formula, expt., theory, remark, result
Fm-3m NaCl(100) on I-42d CaGeN2(001), -, r2SCAN+rVV10 with HSE06 band edges, -, Ev(NaCl) - Ev(CaGeN2) -2.75 eV; Ec(NaCl) - Ec(CaGeN2) -0.0731 eV
"RbDyO2(0001) with a NaLuS2(0001) overlayer, fit 2", -, r2SCAN+rVV10 with HSE06 band edges, 4f levels left out, Ev(NaLuS2) - Ev(RbDyO2) 0.668 eV; Ec(NaLuS2) - Ec(RbDyO2) -1.12 eV
P-4m2 Si3Ge(112) [diamond structure (110)] on Fd-3m Si(110), "the interface of Si with Si0.75Ge0.25: valence band offset 180 meV (Si0.75Ge0.25's edge is the higher, film, strained, on unstrained Si (y = 0), error 60 meV, in situ x-ray photoemission), conduction band offset 0 eV (in size, film, strained, on unstrained Si (y = 0), error 60 meV, in situ x-ray photoemission)", r2SCAN+rVV10 with HSE06 band edges, -, Ev(Si3Ge) - Ev(Si) 0.282 eV; Ec(Si3Ge) - Ec(Si) -0.00888 eV
SrZn2P2(0001) with a SrF2(111) overlayer, -, r2SCAN+rVV10 with HSE06 band edges, -, Ev(SrF2) - Ev(SrZn2P2) -5.84 eV; Ec(SrF2) - Ec(SrZn2P2) 1.78 eV
DyCl3(001) with a SnO(001) overlayer, -, r2SCAN+rVV10 with HSE06 band edges, 4f levels left out, Ev(SnO) - Ev(DyCl3) 4.36 eV; Ec(SnO) - Ec(DyCl3) -0.178 eV
LaCuOS(001) with a SrAs(10-10) overlayer, -, r2SCAN+rVV10 with HSE06 band edges, -, Ev(SrAs) - Ev(LaCuOS) 0.740 eV; Ec(SrAs) - Ec(LaCuOS) -1.54 eV
cubic SrZrO3(110) with a TiS3(001) overlayer, -, r2SCAN+rVV10 with HSE06 band edges, -, Ev(TiS3) - Ev(SrZrO3) 1.02 eV; Ec(TiS3) - Ec(SrZrO3) -2.75 eV
"ScAlN2(110) [wurtzite (10-10)] with a KI(100) overlayer, fit 3", -, r2SCAN+rVV10 with HSE06 band edges, -, Ev(KI) - Ev(ScAlN2) -1.16 eV; Ec(KI) - Ec(ScAlN2) -0.662 eV
CdTe(111)B with a MnTiO3(0001) overlayer, -, r2SCAN+rVV10 with HSE06 band edges, -, Ev(MnTiO3) - Ev(CdTe) -0.807 eV; Ec(MnTiO3) - Ec(CdTe) 1.26 eV
F-43m GaP(110) on I41/a BaWO4(001), -, r2SCAN+rVV10 with HSE06 band edges, -, Ev(GaP) - Ev(BaWO4) 3.88 eV; Ec(GaP) - Ec(BaWO4) -0.121 eV
"BaO2(001) with a RbLaS2(0001) overlayer, fit 3", -, r2SCAN+rVV10 with HSE06 band edges, -, Ev(RbLaS2) - Ev(BaO2) 2.67 eV; Ec(RbLaS2) - Ec(BaO2) 2.24 eV
AgCl(100) with a KF(100) overlayer, -, r2SCAN+rVV10 with HSE06 band edges, -, Ev(KF) - Ev(AgCl) -3.82 eV; Ec(KF) - Ec(AgCl) 2.22 eV
NdGaO3(001) with a KMgF3(110) overlayer, -, r2SCAN+rVV10 with HSE06 band edges, 4f levels left out, Ev(KMgF3) - Ev(NdGaO3) -3.46 eV; Ec(KMgF3) - Ec(NdGaO3) 0.658 eV
Fd-3m Si(110) on Ia-3 Ho2O3(110), -, r2SCAN+rVV10 with HSE06 band edges, 4f levels left out, Ev(Si) - Ev(Ho2O3) 3.51 eV; Ec(Si) - Ec(Ho2O3) -0.908 eV
Ba3Nb2O8(0001) with a hexagonal MoTe2(0001) overlayer, -, r2SCAN+rVV10 with HSE06 band edges, -, Ev(MoTe2) - Ev(Ba3Nb2O8) 1.00 eV; Ec(MoTe2) - Ec(Ba3Nb2O8) -3.98 eV
"ScPdSb(110) with a SrSe(100) overlayer, fit 2", -, r2SCAN+rVV10 with HSE06 band edges, -, Ev(SrSe) - Ev(ScPdSb) -2.03 eV; Ec(SrSe) - Ec(ScPdSb) 0.514 eV
"Fm-3m BaSe(100) on Fm-3m Mg2Sn(110), fit 2", -, r2SCAN+rVV10 with HSE06 band edges, -, Ev(BaSe) - Ev(Mg2Sn) -2.06 eV; Ec(BaSe) - Ec(Mg2Sn) 0.569 eV
CuInS2(101) with a ZnCN2(110) overlayer, -, r2SCAN+rVV10 with HSE06 band edges, -, Ev(ZnCN2) - Ev(CuInS2) -1.64 eV; Ec(ZnCN2) - Ec(CuInS2) 2.09 eV
"PbS(100) with a cubic CdSe(100) overlayer, fit 2", -, r2SCAN+rVV10 with HSE06 band edges, -, Ev(CdSe) - Ev(PbS) -0.694 eV; Ec(CdSe) - Ec(PbS) 0.253 eV
Fm-3m SrF2(111) on R-3m RbSmO2(0001), -, r2SCAN+rVV10 with HSE06 band edges, 4f levels left out, Ev(SrF2) - Ev(RbSmO2) -6.91 eV; Ec(SrF2) - Ec(RbSmO2) -2.72 eV
Fm-3m LiCl(100) on F-43m CuBr(100), -, r2SCAN+rVV10 with HSE06 band edges, -, Ev(LiCl) - Ev(CuBr) -2.59 eV; Ec(LiCl) - Ec(CuBr) 3.12 eV
BaZnOS(110) with a CaSO4(100) overlayer, -, r2SCAN+rVV10 with HSE06 band edges, -, Ev(CaSO4) - Ev(BaZnOS) -3.25 eV; Ec(CaSO4) - Ec(BaZnOS) 1.59 eV
Ta3N5(110) with a MgSiN2(010) overlayer, -, r2SCAN+rVV10 with HSE06 band edges, -, Ev(MgSiN2) - Ev(Ta3N5) -0.622 eV; Ec(MgSiN2) - Ec(Ta3N5) 2.73 eV
ScAlO3(110) with a KLaTe2(01-12) overlayer, -, r2SCAN+rVV10 with HSE06 band edges, -, Ev(KLaTe2) - Ev(ScAlO3) 2.97 eV; Ec(KLaTe2) - Ec(ScAlO3) -1.61 eV
MgF2(101) with a MgO2H2(0001) overlayer, -, r2SCAN+rVV10 with HSE06 band edges, -, Ev(MgO2H2) - Ev(MgF2) 4.49 eV; Ec(MgO2H2) - Ec(MgF2) 1.40 eV
"Sm2O2S(0001) with a BaO(100) overlayer, fit 3", -, r2SCAN+rVV10 with HSE06 band edges, 4f levels left out, Ev(BaO) - Ev(Sm2O2S) 0.537 eV; Ec(BaO) - Ec(Sm2O2S) -0.169 eV
Ca2SnO4(010) with a ZrSiO4(100) overlayer, -, r2SCAN+rVV10 with HSE06 band edges, -, Ev(ZrSiO4) - Ev(Ca2SnO4) -0.484 eV; Ec(ZrSiO4) - Ec(Ca2SnO4) 1.53 eV
Nd2S3(100) with a NaCl(100) overlayer, -, r2SCAN+rVV10 with HSE06 band edges, 4f levels left out, Ev(NaCl) - Ev(Nd2S3) -1.74 eV; Ec(NaCl) - Ec(Nd2S3) 3.51 eV
Fm-3m NaBr(100) on I4/mmm Rb2HgO2(001), -, r2SCAN+rVV10 with HSE06 band edges, -, Ev(NaBr) - Ev(Rb2HgO2) -2.05 eV; Ec(NaBr) - Ec(Rb2HgO2) -0.104 eV
BaSiO3(001) with a NaF(100) overlayer, -, r2SCAN+rVV10 with HSE06 band edges, -, Ev(NaF) - Ev(BaSiO3) -2.06 eV; Ec(NaF) - Ec(BaSiO3) 0.318 eV
Ca4P2O(001) with a Ca3PN(110) overlayer, -, r2SCAN+rVV10 with HSE06 band edges, -, Ev(Ca3PN) - Ev(Ca4P2O) 0.708 eV; Ec(Ca3PN) - Ec(Ca4P2O) 0.291 eV
YVO4(100) with an InI(001) overlayer, -, r2SCAN+rVV10 with HSE06 band edges, -, Ev(InI) - Ev(YVO4) 3.83 eV; Ec(InI) - Ec(YVO4) 0.790 eV